Simulation summary

Crystal; Symmetry; System; expt.; Functional; Remark; Result
A15 Fe; Pm-3n; (001) surface, 5.0 Å film; Fe (Im-3m): work function = 4.4 eV ((001) face, approximate value); HSE06; -; work function 3.7 eV
tetragonal Ti₅RhPd₄; P4/mmm; -; -; r2SCAN+D3(BJ); -; volume 15 Å³/atom
trigonal La₂Pt₆Zn(0001); P3̄m1; 18.2 Å thick; -; vdW-DF-cx; doubtful: it includes the strain energy of another functional's geometry; surface energy 1.3 J/m2
tetragonal V₂Pd₉Bi; P4/mmm; Bi_Pd⁰ (site 4 of 4), 24-atom supercell, referenced to the pure elements; -; r²SCAN; doubtful: it includes the strain energy of another functional's geometry; formation energy 1.4 eV
tetragonal PdNi₄Cu₄(001); I4/mmm; 3.5 Å thick; -; HSEsol; -; magnetic moment 0.5 μB/atom
tetragonal Co₄Pd₅Ni₄; I4/m; -; -; PET-OMat-S (machine-learned potential); -; "elastic constant C44 104.4 GPa; highest zone-centre vibration of the computed cell 248.7 cm⁻¹; Poisson's ratio (Hill average) 0.318; longitudinal speed of sound in a polycrystal 5.094 km/s; transverse speed of sound in a polycrystal 2.633 km/s; elastic Debye temperature 376.2 K"
monoclinic Y₂PtGa₂; C2/m; -; -; PBEsol; -; lowest optical phonon at the zone centre (negative if imaginary) 68.83 cm⁻¹
tetragonal AlAs; P4₂/mnm; Ge_As, substitution level 1/16; -; r²SCAN; -; "lattice constant a 6.881 Å; lattice constant c 4.054 Å; mean distance from the doped site to its 4 nearest neighbours 2.456 Å; change in volume per atom 0.209 %"
tetragonal Sr₂PtH₄; I4/mmm; V_H⁰ (1-fold site), periodic cell with 35 atoms; -; BEEF-vdW; -; "net spin moment of the cell 0.999 μB; largest spin moment on one atom 0.278 μB"
trigonal In₃Al₃P₅Sb; P3m1; Pb_Al (site 2 of 3), substitution level 1/12; -; r2SCAN-L; -; density of states within about 0.4 eV of the Fermi level 0.081 states/eV per atom
monoclinic SrTa₂V₂O₁₁; Cm; -; -; r2SCAN50; -; "calculated widest gap near the Fermi level 7.591 eV; calculated gap between filled and empty levels 7.591 eV"
rhombohedral Ni₃Au₂In₂(0001); R3̄m; 20.0 Å thick; -; LDA; doubtful: it includes the strain energy of another functional's geometry; surface energy 1.4 J/m2
orthorhombic GaAlN₂(010); Pna2₁; 12.6 Å thick; -; r²SCAN; -; ionization potential 6.1 eV
triclinic ScAu₃O₆; P1̄; -; -; r2SCAN+rVV10; doubtful: it includes the strain energy of another functional's geometry; formation energy -1.1 eV/atom
tetragonal Mn₃Fe₂Pd₂Ni₃; P4mm; Au_Pd (next to 8 Fe and 4 Pd), 25% Au doping; -; PBEsol; -; "lattice constant a 2.712 Å; lattice constant c 16.98 Å; mean distance from the doped site to its 12 nearest neighbours 2.702 Å; change in volume per atom 1.130 %"
monoclinic BaSrY₂F₁₀; C2/m; -; -; PBEsol; doubtful: the cells may differ in a second way, such as a distortion that only some of them made, so their differences needn't come from the stated change; energy of mixing from SrYF5 and BaYF5 in the Immm structure -7.343 meV/atom